PBEsol gives TaTiMo3 [I4mm] a density of states N(E) averaged over approximately E_F ± 0.2 eV of 0.834 states/eV per atom, a VRH shear modulus G of 78.24 GPa, a Young's modulus E in the Hill approximation of 210.3 GPa, a second-order elastic constant C11 of 382.7 GPa, a second-order elastic constant C12 of 149.2 GPa and a second-order elastic constant C13 of 148.7 GPa.
LDA predicts that tetragonal Mg₂Sc₂Cu [#139] (-1% uniaxial strain along [100]) has a density of states N(E) averaged over approximately E_F ± 0.2 eV of 0.956 states/eV per atom.
SCAN+rVV10 predicts that rhombohedral Zr₂V₃Cr [#166] has a density of states N(E) averaged over approximately E_F ± 0.2 eV of 1.255 states/eV per atom.
HSE06 predicts that cubic ScPdNi₄ [#216] (+3% uniaxial strain along [110], other dimensions held) has a density of states N(E) averaged over approximately E_F ± 0.2 eV of 0.769 states/eV per atom, a ΔE vs. the undeformed cell of 8.915 meV/atom and a uniaxial stress (tension positive) of 7.327 GPa.
r2SCAN gives cubic MgYCu₂ [#225] a density of states N(E) averaged over approximately E_F ± 0.2 eV of 0.748 states/eV per atom, a mean Fermi velocity ⟨v_F⟩ of 4.879 10⁵ m/s, a VRH shear modulus G of 22.78 GPa, a Young's modulus E in the Hill approximation of 62.08 GPa, a second-order elastic constant C11 of 109.0 GPa and a second-order elastic constant C12 of 58.16 GPa.
LDA gives TiTaSi3C5 [P3m1] a density of states N(E) averaged over approximately E_F ± 0.2 eV of 0.417 states/eV per atom.
PBEsol gives MgCuAl [P-62m] a density of states N(E) averaged over approximately E_F ± 0.2 eV of 0.366 states/eV per atom.
MS2 predicts that MgY2Al [Fm-3m] has a density of states N(E) averaged over approximately E_F ± 0.2 eV of 0.524 states/eV per atom and a mean Fermi velocity ⟨v_F⟩ of 3.863 10⁵ m/s.